{"compound": "CsCuF4", "space_group": "I4/mcm", "method": "r2SCAN+rVV10", "ΔH_f [eV per atom]": -2.16}
{"compound": "Gd2CrO4", "space_group": "Cmce", "method": "r2SCAN+U", "ΔH_f [eV per atom]": -3.24}
{"compound": "LiC2N3", "space_group": "Cmc2_1", "method": "DFT (r2SCAN)", "ΔH_f [eV per atom]": 0.14}
{"compound": "Rb2ZrSe3", "space_group": "C2/c", "method": "HSEsol", "ΔH_f [eV per atom]": -1.52}
{"compound": "Ga3O3(PO4)", "space_group": "R3m", "method": "DFT (r2SCAN)", "ΔH_f [eV per atom]": -2.21}
{"compound": "Li2MgGe", "space_group": "Fm-3m", "method": "hybrid DFT (HSE06)", "ΔH_f [eV per atom]": -0.30}
{"compound": "RbAu3Te2", "space_group": "P-3m1", "method": "r2SCAN+rVV10", "ΔH_f [eV per atom]": -0.34}
{"compound": "MnNb4N5", "space_group": "Cmcm", "method": "DFT (r2SCAN)", "ΔH_f [eV per atom]": -1.18}
{"compound": "NbSeCl", "space_group": "P-3m1", "method": "vdW-DF-cx", "ΔH_f [eV per atom]": -1.20}
{"compound": "MnNi3Be4", "space_group": "P4/mmm", "method": "r2SCAN+rVV10", "ΔH_f [eV per atom]": -0.35}
{"compound": "BaCuSi2O6", "space_group": "P2/m", "method": "DFT (r2SCAN)", "ΔH_f [eV per atom]": -2.56}
{"compound": "Os3As4Te2", "space_group": "P2_1/c", "method": "DFT (r2SCAN)", "ΔH_f [eV per atom]": -0.27}